Simulation summary

Q: What does HSE06+BSE give for Ba2LaTaO6 (I4/m) (remark: doubtful)?
A: The lowest direct exciton binding energy is 0.618 eV, the lowest dipole-allowed exciton energy is 4.793 eV and the refractive index at 589 nm including excitonic effects is 2.184.

Q: What does HSE give for CuRhS2 (R-3m)?
A: The volume is 18 Å3/atom.

Task: estimate the GGA-PBEsol result for ordered Sc0.5In0.5N (R-3m) (+1.5% biaxial strain in the (0001) plane).
Answer: strain energy Es 6.992 meV per atom and mean biaxial stress (tension positive) 6.228 GPa

Task: estimate the r²SCAN result for Mn3Co (Pm-3m) (remark: doubtful).
Answer: volume 10 Å3/atom

Q: What does PET-OMAD-S (machine-learned potential) give for TaAu (P4/nmm) (-1.2% uniaxial strain along [100])?
A: The min. optical phonon freq. at Γ (imag. as negative) is 53.37 1/cm.

Task: estimate the SevenNet-l3i5 (machine-learned potential) result for CrCo5 (P-62m).
Answer: volume 11 Å3/atom

Q: What does r²SCAN give for ordered CsLiTe0.75Se0.25 (I4mm)?
A: The min. optical phonon freq. at Γ (imag. as negative) is 43.93 1/cm, the mean electronic dielectric constant ε∞ is 4.212, the direction-averaged n(0) is 2.052 and the linear birefringence (e-ray index minus o-ray index) is -0.083.

Task: estimate the HSE result for InAl5As3Sb3 (P3m1) (-1% biaxial strain in the (11-20) plane).
Answer: a 4.216 Å, lattice parameter c 20.60 Å, density ρ 4.364 g/cm³, mean nearest-neighbour distance 2.535 Å, minimum first-shell coordination distance d_min of Sb 2.611 Å and longest Sb–X distance (X = first-shell neighbor) 2.647 Å

Task: estimate the GGA-PBEsol result for V6PtMg (Pm-3).
Answer: Poisson's ratio (Voigt–Reuss–Hill average) 0.324, longitudinal acoustic velocity (polycrystalline average) 6.013 km/s, transverse elastic wave velocity in the polycrystal 3.071 km/s and Debye temperature from elastic constants 427.8 K

Q: What does HSE06+D3(BJ) give for Na2PtI6 (R-3)?
A: The formation enthalpy is -1.1 eV/atom.

Task: estimate the GGA-PBEsol result for ordered Cd0.25Hg0.5Zn0.25Te0.25S0.75 (Amm2) (+6.75% shear strain between [010] and [001]).
Answer: strain energy Es 10.12 meV per atom and shear stress component 1.866 GPa

Task: estimate the SG4 result for Fr6H2BrCl3 (Cm).
Answer: mean electronic dielectric constant ε∞ 2.773 and direction-averaged n(0) 1.665

Task: estimate the r²SCAN result for Ru2PtPd (P4/mmm) (on the lattice of Fe2PtPd).
Answer: mean nearest-neighbour distance 2.676 Å and average Ru-site bond length (12 nearest neighbors) 2.693 Å

Task: estimate the PBE0 result for Ba2AgAs (Fm-3m).
Answer: theoretical lowest direct bandgap 1.386 eV

Task: estimate the PET-OMat-S (machine-learned potential) result for ZrTi2Nb6 (Fmmm).
Answer: volume 19 Å3/atom

Q: What does PET-OMat-S (machine-learned potential) give for In4Co4BiSb3 (P-43m) (+1% uniaxial strain along [110])?
A: The volume is 20 Å3/atom.

Task: estimate the vdW-DF-C09 result for ordered CdS0.25Se0.25Te0.5 (Pmm2).
Answer: volume 24 Å3/atom

Q: What does DFT-LDA give for PtCu2Al2 (P3m1)?
A: The electronic DOS in a window of about ±0.2 eV centered on the Fermi energy is 0.310 states/eV per atom.

Q: What does HSE give for ordered K2NaAs0.5P0.5 (P-6m2)?
A: The density ρ is 2.027 g/cm³, the mean nearest-neighbour distance is 3.240 Å, the a is 5.278 Å, the lattice parameter c is 10.47 Å and the average P-site bond length (3 nearest neighbors) is 3.047 Å.

Q: What does HSE give for NaAlS2 (R-3m)?
A: The electron effective mass m* is 0.28 m₀.

Q: What does vdW-DF3-opt2 give for WTiSe3Te (P3m1)?
A: The volume is 22 Å3/atom.

Task: estimate the r²SCAN result for NiFe2ZnN (P4/mmm).
Answer: electronic DOS in a window of about ±0.2 eV centered on the Fermi energy 0.472 states/eV per atom, spin polarisation near the Fermi level -61.25 % and largest on-site spin moment 2.473 μ_B

Q: What does HSE give for ScIrGa2 (Cmcm) (at 3 GPa)?
A: The theoretical energy band gap is 0.0 eV.

Q: What does r²SCAN give for delafossite CuGaO2 (R-3m)?
A: The formation enthalpy is -1.5 eV/atom.

Task: estimate the optPBE-vdW result for KLaO2 (P6_3/mmc).
Answer: single-crystal elastic constant C33 100.3 GPa, single-crystal elastic constant C44 18.34 GPa, Poisson's ratio (Voigt–Reuss–Hill average) 0.288, longitudinal acoustic velocity (polycrystalline average) 4.923 km/s, transverse elastic wave velocity in the polycrystal 2.687 km/s and Debye temperature from elastic constants 334.5 K

Task: estimate the rVV10 result for ordered HfS0.5Se0.5Te (Pm).
Answer: formation enthalpy -1.1 eV/atom

Task: estimate the GGA-PBEsol result for Ta2NbSi (Ama2) (+1% biaxial strain in the (010) plane).
Answer: electronic DOS in a window of about ±0.2 eV centered on the Fermi energy 1.082 states/eV per atom, strain energy Es 2.914 meV per atom and mean biaxial stress (tension positive) 2.925 GPa

Task: estimate the MACE-MPA-0 (machine-learned potential) result for NaPtPS4 (I4/mcm).
Answer: Voigt–Reuss–Hill shear modulus 11.53 GPa, E_VRH 29.92 GPa, single-crystal elastic constant C11 26.65 GPa, single-crystal elastic constant C12 19.09 GPa, single-crystal elastic constant C13 8.25 GPa and single-crystal elastic constant C33 126.9 GPa

Q: What does r²SCAN give for ordered Ba0.5Ca0.5AgSn (Imm2)?
A: The a is 4.921 Å, the cell parameter along the b axis is 7.945 Å, the lattice parameter c is 8.469 Å, the density ρ is 6.325 g/cm³, the mean nearest-neighbour distance is 3.007 Å and the minimum first-shell coordination distance d_min of Sn is 2.851 Å.

Task: estimate the HSE result for Al8Ga (I4/mmm).
Answer: theoretical energy band gap 0.0 eV

Task: estimate the r²SCAN result for SnSi3Ge4 (P3m1).
Answer: electronic DOS in a window of about ±0.2 eV centered on the Fermi energy 0.071 states/eV per atom

Q: What does HSE give for TaW3 (Immm) (+2% biaxial strain in the (001) plane)?
A: The electronic DOS in a window of about ±0.2 eV centered on the Fermi energy is 0.296 states/eV per atom, the Fermi-surface average of vF is 8.408 10⁵ m/s, the strain energy Es is 18.01 meV per atom and the mean biaxial stress (tension positive) is 8.858 GPa.